Q: What does DFT-LDA give for the (100) face of monoclinic RuCoSi2 (space group No. 4) (9.2 Å thick film)?
A: The work function is 4.56 eV.

Task: estimate the DFT (PBE) result for the (11-20) surface of ScCrC2 (space group P63/mmc) (6.5 Å film) (remark: doubtful).
Answer: work function 3.77 eV

Q: What does PBE+D3 give for the (001) face of tetragonal germania (space group No. 141) (4.6 Å thick film)?
A: The work function is 6.79 eV.
Experimentally, GeO2 (rutile, P42/mnm) has a work function of 5.5 eV.

Task: estimate the DFT-LDA result for a (111) film of TiCo3 (about 8 Å thick).
Answer: work function 5.09 eV